First-principles data

HSE gives Pd on Si's site in 4H-SiC [P63mc] (4H polytype, charge -1, spin 3/2, on the hexagonal site of Si, about C3v symmetry, nucleus: C with 3 Si at 1.84 Å and 1 Pd at 2.08 Å, 2.08 Å from the atom with the most spin, mean of 3 alike) a principal ¹³C hyperfine value (smallest in size) of 5.67 MHz, a principal ¹³C hyperfine value (middle in size) of 5.90 MHz, a principal ¹³C hyperfine value (largest in size) of 31.2 MHz and a core-polarization part of the isotropic ¹³C hyperfine coupling of -11.4 MHz.